Formula; Symmetry; Method; Remark; E_f [eV/atom]
NbSn6V5Y; Cmm2, No. 35; SCAN; doubtful: it includes the strain energy of another functional's geometry; -0.32